r2SCAN with a full core hole predicts that an O atom (neighbours Ga at 1.84 Å (which has 4 O), In at 2.08 Å (5 O), In at 2.27 Å (5 O)) in amorphous In-Ga oxide (In:Ga = 1:2) (defect-free, quenched sample 7, 1 eV broadening, energy scale calibrated to ZnO's measured peak) (remark: not checked against measurements; a learned potential made the glass) has an O K-edge absorption intensity at the top of peak 1 of 3 (as a cross section) of 0.74 Mb, an O K-edge absorption cross section at the 2nd of 3 peaks of 0.90 Mb and a σ_peak (O K-edge XAS, peak 3 of 3) of 0.65 Mb. LAK with a full core hole on r2SCAN geometries predicts that an O atom (neighbours Ga at 1.92 Å (which has 6 O), In at 2.13 Å (6 O), In at 2.20 Å (6 O), In at 2.23 Å (5 O)) in amorphous ternary oxide containing indium and gallium in a mole ratio of 3 to 1 (quenched structure 6, no defects, broadening of 1 eV, energy axis shifted so the ZnO peak matches experiment) (remark: not checked against measurements; a learned potential made the glass) has an O K-edge absorption intensity at the top of peak 1 of 2 (as a cross section) of 0.79 Mb and an O K-edge absorption cross section at the 2nd of 2 peaks of 0.82 Mb. r2SCAN with half a core hole gives an O atom (of a hydroxyl; neighbours Zn at 2.03 Å (which has 4 O), Zn at 2.07 Å (5 O), In at 2.35 Å (6 O); H at 0.970 Å; 0.97 Å from the defect) at interstitial H (charge +1; as a hydroxyl; nearest metals In at 2.5 Å, Zn at 2.5 Å, Zn at 2.5 Å, Ga at 2.8 Å and Zn at 3.1 Å) in non-crystalline InGaZnO4 (convolved with a 1 eV broadening function, energies calibrated on the observed peak of ZnO) (remark: not checked against measurements; a learned potential made the glass) an O K-edge absorption intensity at the top of peak 1 of 2 (as a cross section) of 1.44 Mb and an O K-edge absorption cross section at the 2nd of 2 peaks of 1.01 Mb. r2SCAN with half a core hole predicts that an O atom (neighbours Ga at 1.84 Å (which has 4 O), Ga at 1.86 Å (4 O), Zn at 1.96 Å (4 O)) in amorphous Ga-Zn oxide (Ga:Zn = 2:1) (defect-free, quenched sample 5, 1 eV broadening, energy scale calibrated to ZnO's measured peak) (remark: not checked against measurements; a learned potential made the glass) has an O K-edge absorption intensity at the top of peak 1 of 2 (as a cross section) of 1.38 Mb and an O K-edge absorption cross section at the 2nd of 2 peaks of 0.43 Mb.